Computed values

With rVV10, we obtain for an atomically thin sheet of PoBiBr (#156) (1L) a hole mass (harmonic mean over directions) of 0.320 m_e.
With r²SCAN, we obtain for Fe2Hf3Si4 (010) (#12) (7.8 Å thick layer) (remark: doubtful: the reference from which the result counts may be unsound) a surface energy of 1.97 J/m2.
With r2SCAN+D3(BJ), we obtain for Pd2AuCu2 (#63) a calculated band gap of 0.00 eV.
With r²SCAN, we obtain for RuCo3Ge3Si (#146) a lattice constant a of 6.617 Å and a lattice constant c of 7.981 Å.
With DFT-LDA, we obtain for a zirconium dopant on a niobium site (Zr_Nb) in C15 NbCr2 (#227) (substituted fraction x = 1/8) a density of states within about 0.4 eV of the Fermi level of 1.065 states/eV per atom.
Calculations on a neutral phosphorus interstitial (P_i) in Ti5P3 (#193) (P-rich case, periodic cell with 32 atoms) with HSE (remark: doubtful: it includes the strain energy of another functional's geometry) yield a formation energy of -1.86 eV.
With EV93, we obtain for a bismuth dopant on a germanium site (Bi_Ge) in Nb2Mn3Ge (#194) (16.7% Bi substitution) a density of states within about 0.4 eV of the Fermi level of 0.950 states/eV per atom, a spin polarisation near the Fermi level of 45.05 %, a net spin moment of the cell of 19.1 μB and a largest spin moment on one atom of 1.392 μB.
With rVV10, we obtain for an atomically thin sheet of SbSeO (#5) (2-layer) a hole mass (harmonic mean over directions) of 0.341 m_e.